DFT results

Formula; Case; Theory; Remark; Result
O-vacancy–2F complex near the interface of a SiO2 overlayer on the polar GaN faces; SiO2/GaN interface #2 (N-polar, (000-1)), 1.4 Å on the amorphous SiO2 side; DFT (r2SCAN); "one site in one model; not checked against measurements"; "total detachment energy of 2 F to free atoms at unchanged charge state 0 10.08 eV; dissociation energy into 2 free F atoms, Fermi level at the CBM of GaN 10.08 eV"
CHC(ads) → C2(ads) + H(ads) on Al/Cu-terminated θ-CuAl2(101); -; rev-vdW-DF2; the surface itself rearranges; "length of the breaking C-H bond in the transition state 1.72 Å; imaginary frequency of the transition state (magnitude, rigid slab) 989 cm⁻¹; q_Bader(ads) at the TS -2.68 e; zero-point vibrational energy correction to the forward reaction barrier -0.14 eV"